Computed values

r2SCAN molecular dynamics gives the recoil ejection of I from the surface of Si(100)(2×1) with H–Si–Si–H dimers after replacement of H by I to a coverage of 0.8 × 10¹⁴ atoms/cm² (single trajectory, topmost I bonded to 1 surface Si atom and given 4.331 eV of kinetic energy along the outward normal, 1.18 nm² supercell, T = 0 K) a largest force drawing I back toward the surface of 1.94 eV/Å, an outward z-displacement of I at max. force of 0.91 Å, a zenith angle of the direction of travel as the ejected I clears the surface of 20 deg, a surface-parallel component of the I kinetic energy at escape of 0.08 eV, a total kinetic energy of the slab atoms at the moment the I comes clear of 0.46 eV and a greatest atomic displacement in the substrate at the instant the recoiling I escapes of 0.29 Å.